First-principles data

| Crystal | Case | Theory | Remark | Result |
|---|---|---|---|---|
| gaseous IrF3(NH2) | name: amidotrifluoroiridium | r²SCAN-D4//ωB97X-D3(BJ) | not checked against measurements; a ground state's spin is unsure | adiabatic ionization energy (AIE) 9.98 eV |
| Si-O bond breaking by acid hydrolysis (H₃O⁺, aqueous) in the Si(OSiH₃)₂(OH)-OSiH₃ cluster model of SiO₂ | explicit solvation by 3 further H2O, 1 mol dm⁻³ etchant, by an associative mechanism | DLPNO-CCSD(T)/CBS//B3LYP-D4 plus ωB97M-V/SMD solvation | this method missed its lab check; probably too high, as the hydronium must stay beside the bond | free energy of the pre-reaction complex with respect to the isolated reactants at 25 °C 40.0 kJ mol⁻¹; G(TS1) − G(separated reactants) for Si–O formation at 25 °C 93.0 kJ mol⁻¹; relative Gibbs energy of intermediate 1 (adduct, 25 °C, separated reactants = 0) 91.7 kJ mol⁻¹; Gibbs energy of the third activated complex (breaking of the Si-O bond and transfer of H) minus that of the separated reactants at 25 °C 97.1 kJ mol⁻¹; Gibbs free energy of the product complex relative to the separated reactants at 25 °C 58.4 kJ mol⁻¹ |